Crystal & Case & Method & Remark & Bottom of the ALD process temperature window, scan of 50–400 °C [°C] \\
\hline
Ru growth on Ru(0001) by thermal ALD with an EBBDRu/O₂/CH₃OH pulse sequence & doses: 10 Pa for 2 s then 100 Pa for 10 s then 100 Pa for 10 s, with 5 s purges, PhEt: ethylbenzene & a mean-field microkinetic model on RPBE//rev-vdW-DF2 (worse than guessing on published processes) & this model missed its lab check; the precursor already loosens a ligand as it lands; the model has no sink for the precursor's carbon, so any that stays limits growth; near this end, the lack of growth may be false, as a ligand can't leave in the model & 250 \\